Simulation summary

RPBE predicts that Ir self-diffusion along the Σ5 (310)[001] symmetric tilt grain boundary in fcc Ir (remark: the same calculation in r2SCAN missed its lab check) has an E_vf of Ir of 1.27 eV and an energy of formation of an Ir self-interstitial of 1.54 eV.